Simulation summary

clean Ir(111), surface Ir atom (bonded to H and 9 Ir, and to C of the adsorbate; 0.3 Å above the adsorbate-free surface's top heavy atom) beside the adsorbed product of the step C5H5* → C5H4* + H* (earlier: Cp is adsorbed alone), θ = 0.98 nm⁻² | PBEsol ΔSCF on r2SCAN+rVV10 geometries (remark: its lab check passed, but had no case like this; the product may have lower forms) | core-level Ir 4f7/2 binding energy (from the Fermi level, calibrated to one measured line): 60.58 eV | core-level Ir 4f7/2 binding-energy shift (relative to the substrate's own line): -0.23 eV